At the HSE06 level, pyrochlore O7Ti2Y2 shows a computed direct band gap of 4.52 eV and a computed band-gap energy (incl. SOC) of 4.50 eV. According to r2SCAN+rVV10 with HSE06 band edges, CaSe (100) covered by bcc W (110), fit 2 (remark: this method failed a lab check: a barrier's change between two metals on one substrate) has a Schottky barrier to the conduction band of 0.368 eV and a Schottky barrier to the valence band of 2.48 eV.